According to r2SCAN meta-GGA, tetragonal Ga8CoSc2 (P4/mmm, No. 123) has a formation energy of -0.47 eV/atom. According to r2SCAN meta-GGA, hexagonal Al3AgSc2 (P-6m2, No. 187) has a formation energy of -0.43 eV/atom. According to r2SCAN meta-GGA, tetragonal Pd2SrAsP (I4/mmm, No. 139) has a formation energy of -0.86 eV/atom. At the r²SCAN+rVV10 level, rhombohedral Ac3CeCs4Se8 (R-3m, No. 166) shows a formation energy of -2.08 eV/atom. According to r2SCAN meta-GGA, Ag4CuPd3O8 (C2/m) has a formation energy of -0.38 eV/atom. At the r2SCAN meta-GGA level, orthorhombic PdSrS2 (Cmcm, No. 63) shows a formation energy of -1.38 eV/atom. According to r2SCAN meta-GGA, monoclinic WTaSi4 (C2/m, No. 12) has a formation energy of -0.35 eV/atom. According to r2SCAN meta-GGA, rhombohedral IrNa6O6 (R-3, No. 148) has a formation energy of -1.45 eV/atom. At the r2SCAN meta-GGA level, Ba12CaAg5 (Immm) shows a formation energy of -0.13 eV/atom. According to r2SCAN meta-GGA, Rb2CuF4 (Cmce) has a formation energy of -2.55 eV/atom. At the r²SCAN+rVV10 level, rhombohedral Bi2Ba3Te2S4 (R-3m, No. 166) shows a formation energy of -1.47 eV/atom. According to r2SCAN meta-GGA, cubic SnAlRu2 (Fm-3m, No. 225) has a formation energy of -0.41 eV/atom. According to r2SCAN meta-GGA, hexagonal Ag3Sc5 (P63/mcm, No. 193) has a formation energy of -0.14 eV/atom. At the r2SCAN meta-GGA level, orthorhombic Hf2LaLiN4 (Cmcm, No. 63) shows a formation energy of -1.74 eV/atom. According to r2SCAN meta-GGA, cubic CrRa2H6 (Fm-3m, No. 225) has a formation energy of -0.42 eV/atom. At the r2SCAN meta-GGA level, parkerite-type Bi2Ni3S2 shows a formation energy of -0.32 eV/atom. At the r2SCAN meta-GGA level, hexagonal MnGe (manganese monogermanide) (P6/mmm, No. 191) shows a formation energy of -0.10 eV/atom. According to r²SCAN+rVV10, triclinic C10H24CdCl2N4S2 (P-1, No. 2) has a formation energy of -0.28 eV/atom. According to r2SCAN meta-GGA, monoclinic Au2Ba8Ge (Cm, No. 8) has a formation energy of -0.40 eV/atom. According to r²SCAN+rVV10, orthorhombic RuPd2Te6 (Pnnm, No. 58) has a formation energy of -0.29 eV/atom. According to r²SCAN+U+rVV10, trigonal CrCdRbBr6 (P312, No. 149) has a formation energy of -1.21 eV/atom. At the r2SCAN meta-GGA level, Sr5Mg24 (I-43m) shows a formation energy of 0.00 eV/atom. According to r²SCAN+rVV10, monoclinic CaN2Cl2 (C2/m, No. 12) has a formation energy of -1.68 eV/atom. At the r2SCAN meta-GGA level, tetragonal Ga2RuLa2Ge4 (I4/mmm, No. 139) shows a formation energy of -0.57 eV/atom.